First-principles data

Task: estimate the DFT-r2SCAN result for C on O's site next to Sn on Ga's site in beta-Ga2O3 (space group C2/m) (charge -1, at a 4-fold site of O and a 6-fold site of Ga, C1 symmetry).
Answer: interatomic distance d_C–Ga from the defect C, averaged over 2 adjacent Ga atoms 1.902 Å and total spin moment m_spin 0 Bohr magnetons